diamond cubic elemental silicon [Fd-3m, #227], pair made of a substitutional Pt dopant and a substitutional B dopant, net magnetization 1 μB (q = 0), 0 μB (q = -1); HISS (remark: such values missed their lab check); emission FWHM at 0 K for electron capture in charge state 0: 0.13 eV; FWHM at 0 K of the luminescence from hole capture by a centre of charge -1: 0.12 eV